DFT results

Compound  Case  Functional  Remark  Result
splitting of chemisorbed CH3CHCH into adsorbed CH2CHCH and a hydrogen adatom on Al-terminated NiAl(100)  -  optB88-vdW//rev-vdW-DF2  the same calculation in rev-vdW-DF2 missed its lab check  Ea from the adsorbed reactant 1.02 eV
surface reaction RuH(PF3)_ads → RuH_ads + PF3_ads at the Al/Ru-terminated (110) surface of RuAl  -  rev-vdW-DF2  this method missed its lab check; a ligand is bound by another atom than usual; the saddle has no imaginary mode on a rigid slab  Ea from the adsorbed reactant 0.11 eV
loss of CH3 from adsorbed AlH(CH3)2, giving AlH(CH3)* and CH3*, on Al-terminated Al3Ta(110) already carrying 8.6 CH3 per nm²  periodic surface cell of 1.4 square nanometres  rev-vdW-DF2  this method missed its lab check on clean surfaces' barriers; an adsorbed state may be short-lived; the layer has a lower arrangement that the search missed; the surface itself rearranges; the layer rearranges into a higher form than its reference, and a lower one may exist; only an estimate, as no saddle converged; a reactant or product has no intact minimum  Ea from the adsorbed reactant 0.57 eV
surface reaction MoO2Cl2(a) → MoOCl2(a) + O(a) on the Si termination of Mo3Si(110) in the presence of 8.9 preadsorbed Si atoms per nm²  periodic surface cell of 1.35 square nanometres  r²SCAN+rVV10//rev-vdW-DF2  the same calculation in rev-vdW-DF2 missed its lab check on clean surfaces' barriers; an adsorbed state may be short-lived  Ea from the adsorbed reactant 0.54 eV
reaction Zr(C2H5)Cp2Cl* → ZrCp2Cl* + C2H5* on Al-terminated D023-ZrAl3(110)  -  optB88-vdW//rev-vdW-DF2  the same calculation in rev-vdW-DF2 missed its lab check  Ea from the adsorbed reactant 0.35 eV
O2* → 2 O* on Rh(100)  -  r²SCAN+rVV10//rev-vdW-DF2  the same calculation in rev-vdW-DF2 missed its lab check; it probably has a faster way to split; the saddle is mainly another motion than the bond's breaking  Ea from the adsorbed reactant 0.03 eV; transition-state energy relative to the gas-phase reactant -1.88 eV
reaction Co(acac)3* → Co(CH3C(O)CHC(CH2)O)(acac)2* + H* on Co/Si-terminated CoSi(100) precovered with 3.8 I per nm²  1.56 nm² cell, acac: acetylacetonate  rev-vdW-DF2  this method missed its lab check on clean surfaces' barriers; the search may have missed a lower arrangement of the layer  Ea from the adsorbed reactant 1.19 eV; ETS(covered) − ETS(clean), both relative to the gas phase 1.29 eV
splitting of adsorbed cyclo[CH(SiI2)CHCHCHCH] into adsorbed Cp and adsorbed SiI2 on the Si/Ti-terminated (0001) facet of Ti5Si3  -  r²SCAN+rVV10//rev-vdW-DF2  the same calculation in rev-vdW-DF2 missed its lab check; the surface itself rearranges; run without spin, with rev-vdW-DF2's change with spin added; the program warned about an electronic state  Ea from the adsorbed reactant 1.01 eV
dissociation of adsorbed IrF6 into adsorbed IrF5 and F on CO-precovered Ir(111) (5.8 CO per nm²)  periodic surface cell of 1.03 square nanometres  RPBE//rev-vdW-DF2  -  Ea from the adsorbed reactant 0.13 eV; transition-state energy relative to the gas-phase reactant -0.11 eV
HCHO(ads) → HCO(ads) + H(ads) on HfSi(210) (Si termination, b < c < a setting)  -  rev-vdW-DF2  this method missed its lab check  Ea from the adsorbed reactant 0.77 eV; transition-state energy relative to the gas-phase reactant -1.14 eV
reaction Mo(acac)3* → Mo(acac)2* + acac* on Mo(110) predosed with 8.0 CO per nm²  1.75 nm² cell, acac: acetylacetonate  optB88-vdW//rev-vdW-DF2  the same calculation in rev-vdW-DF2 missed its lab check on clean surfaces' barriers; a lower path may have been missed  Ea from the adsorbed reactant 0.54 eV
SiH2Cl2* dissociation into SiHCl2* and H* on Si-terminated NbSi2(10-12) with 6.5 preadsorbed Br atoms per nm²  periodic surface cell of 1.53 square nanometres  RPBE//rev-vdW-DF2  the surface itself rearranges; an adsorbed state may be short-lived; the layer rearranges into a higher form than its reference, and a lower one may exist; the reactant is unbound in this method, so this means little  Ea from the adsorbed reactant 1.94 eV
reaction Ru(C6H6)(tmm)* → Ru(CH2C(CH)CH2)(C6H6)* + H* on Ru(0001) precovered with 7.5 CO per nm²  1.59 nm² cell, tmm: trimethylenemethane  optB88-vdW//rev-vdW-DF2  the same calculation in rev-vdW-DF2 missed its lab check on clean surfaces' barriers  Ea from the adsorbed reactant 0.42 eV; ETS(covered) − ETS(clean), both relative to the gas phase -0.29 eV
decomposition of adsorbed SiH2Cl2 to adsorbed SiHCl2 and adsorbed H on silicon-terminated C54 TiSi2(111) with 15.4 preadsorbed fluorine atoms per square nanometer  periodic surface cell of 1.36 square nanometres  RPBE//rev-vdW-DF2  the surface itself rearranges; the layer rearranges into a lower form than its reference; the layer has a lower arrangement that the search missed; counts from the reactant's rearranged layer; may include a further rebuilding of the surface; the reactant is unbound in this method, so this means little  Ea from the adsorbed reactant 2.18 eV
dissociation of adsorbed CH2CH2NH2 into adsorbed CHCH2NH2 and H on the Co/Si-terminated CoSi2(110) surface  -  r²SCAN+rVV10//rev-vdW-DF2  the same calculation in rev-vdW-DF2 missed its lab check  Ea from the adsorbed reactant 0.83 eV
bond cleavage in adsorbed SiBr4 yielding SiBr3* + Br* on the Mo/Si termination of tetragonal MoSi2(110)  -  r²SCAN+rVV10//rev-vdW-DF2  the same calculation in rev-vdW-DF2 missed its lab check; the barrier may be too low, as DFT didn't follow the whole path  Ea from the adsorbed reactant 0.32 eV; transition-state energy relative to the gas-phase reactant -2.03 eV
elementary step *CH3N(CH2)CHC(CH2)O → *CH3N(CH)CHC(CH2)O + *H on the Ni/Si-terminated (010) facet of NiSi in the cell setting with b < a < c  -  RPBE//rev-vdW-DF2  -  Ea from the adsorbed reactant 1.32 eV
the reaction C2H5* → CH3CH* + H* on Al/Cu-terminated θ-CuAl2(101)  -  optB88-vdW//rev-vdW-DF2  the same calculation in rev-vdW-DF2 missed its lab check  Ea from the adsorbed reactant 1.33 eV
*CH2CCHC → *CH2C + *CHC on the Al-terminated (10-11) facet of Ni2Al3  -  optB88-vdW//rev-vdW-DF2  the same calculation in rev-vdW-DF2 missed its lab check  Ea from the adsorbed reactant 1.66 eV
the reaction RuF5* → RuF4* + F* on Ru/Si-terminated CsCl-type RuSi(110) precovered with 3.1 N(CH3)2 per nm²  0.97 nm² cell  r²SCAN+rVV10//rev-vdW-DF2  the same calculation in rev-vdW-DF2 missed its lab check on clean surfaces' barriers; an adsorbed state may be short-lived; the saddle has no imaginary mode on a rigid slab  Ea from the adsorbed reactant 0.11 eV
reaction AlCpCl* → AlCl* + (Cp)* on Al/Cu-terminated η2-CuAl(001) (axes b < c < a)  -  RPBE//rev-vdW-DF2  -  Ea from the adsorbed reactant 0.62 eV
the reaction AlI4* → AlI3* + I* on Al-terminated Al3Ti(110)  -  optB88-vdW//rev-vdW-DF2  the same calculation in rev-vdW-DF2 missed its lab check; a pose with a barely broken bond is lower  Ea from the adsorbed reactant 0.53 eV
SiH2I2* dissociation to SiHI2* + H* on the (112) face of Si-terminated tetragonal WSi2 carrying 9.6 CO per nm²  periodic surface cell of 1.24 square nanometres  optB88-vdW//rev-vdW-DF2  the same calculation in rev-vdW-DF2 missed its lab check on clean surfaces' barriers; the surface itself rearranges; the layer rearranges into a lower form than its reference; an adsorbed state may be short-lived; the layer has a lower arrangement that the search missed; counts from the reactant's rearranged layer; the search may have missed a lower arrangement of the layer; may include a further rebuilding of the surface; the layer is metastable; only an estimate, as no saddle converged; the top lies below the separated reactants or products  Ea from the adsorbed reactant 1.42 eV
reaction MoH2Cp2* → MoH2(Cp)* + (Cp)* on Si-terminated Mo5Si3(110)  -  rev-vdW-DF2  this method missed its lab check; the saddle has no imaginary mode on a rigid slab; DFT didn't follow the whole path  Ea from the adsorbed reactant 0.31 eV; transition-state energy relative to the gas-phase reactant -1.27 eV
the reaction Al(C2H5)3* → Al(C2H5)2* + C2H5* on Al/Rh-terminated RhAl(110) precovered with 15.8 Rh per nm²  1.01 nm² cell  optB88-vdW//rev-vdW-DF2  the same calculation in rev-vdW-DF2 missed its lab check on clean surfaces' barriers; an adsorbed state may be short-lived; it may split as it lands  Ea from the adsorbed reactant 0.09 eV
elementary step TaNBr4* → TaBr4* + N* over the nitrogen-terminated (10-11) facet of ε-phase TaN  -  r²SCAN+rVV10//rev-vdW-DF2  the same calculation in rev-vdW-DF2 missed its lab check; a lower path, on which other bonds change too, may exist  Ea from the adsorbed reactant 2.62 eV
H-transfer step from adsorbed CH2CCH2O to the Co(0001) surface, CH2CCH2O* → CHCCH2O* + H*  -  optB88-vdW//rev-vdW-DF2  the same calculation in rev-vdW-DF2 missed its lab check  Ea from the adsorbed reactant 0.38 eV